Compound & Symmetry & Functional & Stiffness matrix element C44 [GPa] & VRH Poisson's ratio & Isotropic aggregate V$_{P}$ [km/s] & Isotropic aggregate V$_{S}$ [km/s] & θ$_{D}$^el [K] \\
\hline
Zn3SSeTe & P3m1 & PET-MAD-S 1.6 (machine-learned potential) & 26.02 & 0.286 & 4.377 & 2.397 & 277.8 \\